DFT results

We ran ωB97M-V//ωB97X-D3(BJ) on the formation of the SiH⁺/SiH₃O⁻ ion pair in electron collisions with free SiH(OSiH₃) molecules (remark: not checked against measurements) and found that its 0 K thermochemical limit for the reaction is 9.88 eV.
When the gas-phase ion-pair formation e⁻ + InH(OH) → In(OH)⁺ + H⁻ + e⁻ is calculated with B2GP-PLYP-D3(BJ)//ωB97X-D3(BJ) (remark: not checked against measurements), the 0 K thermochemical limit for the reaction is 9.37 eV.
When the gas-phase dissociative electron attachment e⁻ + ZrCl2Br → ZrCl2 + Br⁻ is calculated with PBE0-D3(BJ)//ωB97X-D3(BJ) (remark: not checked against measurements), the 0 K thermochemical limit for the reaction is 1.30 eV.
We ran r2SCAN-D4//ωB97X-D3(BJ) on the gas-phase dissociative ionization e⁻ + HfF(NMe2)3 → Hf(NMe2)3 + F⁺ + 2 e⁻ (remark: not checked against measurements) and found that its 0 K thermochemical limit for the reaction is 24.57 eV.
When the gas-phase dissociative ionization e⁻ + ScCl3(C2H4) → ScCl3 + C2H4⁺ + 2 e⁻ is calculated with ωB97M-V//ωB97X-D3(BJ) (remark: not checked against measurements), the 0 K thermochemical limit for the reaction is 11.06 eV.
When the gas-phase dissociative ionization e⁻ + Al(iPr) → Al⁺ + iPr + 2 e⁻ is calculated with B2GP-PLYP-D3(BJ)//ωB97X-D3(BJ) (remark: not checked against measurements), the 0 K thermochemical limit for the reaction is 8.40 eV.
When the gas-phase ion-pair formation e⁻ + CH3CF3 → CH3CF2⁺ + F⁻ + e⁻ (parent molecule: 1,1,1-trifluoroethane) is calculated with B2GP-PLYP-D3(BJ)//ωB97X-D3(BJ) (remark: not checked against measurements), the 0 K thermochemical limit for the reaction is 9.72 eV.
When the gas-phase dissociative electron attachment e⁻ + FeCpCl(CO)2 → FeCp(CO)2⁻ + Cl is calculated with r2SCAN-D4//ωB97X-D3(BJ) (remark: not checked against measurements; the double hybrid and the other functionals disagree), the 0 K thermochemical limit for the reaction is 1.58 eV.
When the gas-phase dissociative electron attachment e⁻ + GaCl3(NHMe2) → GaCl2(NHMe2)⁻ + Cl is calculated with r2SCAN-D4//ωB97X-D3(BJ) (remark: not checked against measurements), the 0 K thermochemical limit for the reaction is 2.33 eV.
We ran r2SCAN-D4//ωB97X-D3(BJ) on the gas-phase dissociative electron attachment e⁻ + PMe2(SMe) → PMe2 + SMe⁻ (remark: not checked against measurements) and found that its 0 K thermochemical limit for the reaction is 1.00 eV.
We ran B2GP-PLYP-D3(BJ)//ωB97X-D3(BJ) on the gas-phase dissociative electron attachment e⁻ + SiH3(NsBu2) → SiH2(NsBu2) + H⁻ (remark: not checked against measurements) and found that its 0 K thermochemical limit for the reaction is 3.17 eV.
We ran ωB97M-V//ωB97X-D3(BJ) on the gas-phase ion-pair formation e⁻ + Ti(C5Me5)(OMe)2 → Ti(OMe)2⁺ + C5Me5⁻ + e⁻ (remark: not checked against measurements) and found that its 0 K thermochemical limit for the reaction is 8.98 eV.